First-principles data

When gaseous Ga(acac)2 (name: bis(acetylacetonato)gallium) is calculated with ωB97M-V//ωB97X-D3(BJ), the weight of Ga-centered 4s orbitals in the rearranged anion's excess-electron orbital is 46 %, the weight of O-centered 2p orbitals in the rearranged anion's excess-electron orbital is 24 %, the weight of Ga-centered 4p orbitals in the rearranged anion's excess-electron orbital is 19 %, the weight of C-centered 2p orbitals in the rearranged anion's excess-electron orbital is 6 % and the RMS orbital radius r_rms of the additional electron in the rearranged negative ion is 2.0 Å.